Computed values

At the DFT-HSE06 level, MgFeS₂O₈ [C2/m, monoclinic] (1 + 1 superlattice) shows a calculated Eg of 4.30 eV.
At the MS2 level, ordered Sn₀.₅Ge₀.₅Te₀.₅Se₀.₅ [Pm, monoclinic] shows an effective mass of electrons of 0.18 m_e.
According to PW91, Ti₂PI [P6̄m2, hexagonal] has a density of states within about 0.4 eV of the Fermi energy of 0.686 states/eV per atom.
According to DFT-PBE, HfGeZr₂O₈ [P1, triclinic] (1 + 1 superlattice) has a theoretical density of 6.751 g/cc, an average distance from each atom to its closest neighbor of 1.964 Å, a lattice constant a of 5.068 Å, a cell parameter along the b axis of 5.111 Å, a lattice parameter c of 5.389 Å and an average distance d_avg from Hf to the 7 nearest atoms of 2.192 Å.
According to rev-vdW-DF2, a sheet of Ta2SiS2 has a density of states within about 0.2 eV of the Fermi energy of 0.350 states/eV per atom.
According to DFT-PBEsol, ordered NaTa₀.₅Nb₀.₅O₃ [Pmm2, orthorhombic] (2 + 2 superlattice) has a volume per atom of 12.3 A^3/atom.
At the DFT-PBE level, Al₃AsSb₂ [P3m1, trigonal] shows a hole effective mass mh* harmonically averaged over directions of 0.167 m_e.
According to DFT-PBEsol, Ca₃Pb [Pm3̄m, cubic] (remark: doubtful) has a density of states within about 0.4 eV of the Fermi energy of 0.369 states/eV per atom.
According to HSEsol, a two-dimensional structure of InScSTe₂ (two layers, parallel, S over Te) (remark: doubtful) has an E_vac − E_VBM of 4.95 eV.
According to GFN1-xTB (tight binding), ordered Al₀.₅Ga₀.₅P₀.₅As₀.₂₅Sb₀.₂₅ [Cm, monoclinic] (4 + 4 superlattice) has a volume per atom of 23.2 A^3/atom.
According to PBE+D3(BJ), a sheet of ZrTiBr2 (two layers, parallel, Br over Ti) (remark: doubtful) has a workfunction of 4.11 eV.
At the DFT-PBEsol level, AlGaAs2 [P3m1] (2 + 2 superlattice) shows a Hill-averaged shear modulus GH of 39.36 GPa and an isotropic Young's modulus in the Voigt–Reuss–Hill (VRH) scheme of 99.79 GPa.
According to PBE+D3(BJ), a sheet of ZrSSe (two layers, parallel, Se over Se) has an E_vac − E_VBM of 5.74 eV.
At the DFT-PBEsol level, MnCrNi₂As₂ [Pm, monoclinic] (2 + 2 superlattice) shows a theoretical density of 8.072 g/cc, an average distance from each atom to its closest neighbor of 2.350 Å, a lattice constant a of 5.995 Å, a cell parameter along the b axis of 3.593 Å, a lattice parameter c of 7.147 Å and a lattice parameter β (conventional cell) of 91.17 deg.
At the DFT-PBE level, ordered HfSn₀.₅Si₀.₅O₄ [Pc, monoclinic] (2 + 2 superlattice) shows a hole effective mass mh* harmonically averaged over directions of 2.082 m_e.
At the rigid-ion Morse (force field) level, ordered Ba₀.₅Sr₀.₅TiO₃ [P4/mmm, tetragonal] (1 + 1 superlattice) shows a volume per atom of 12.4 A^3/atom.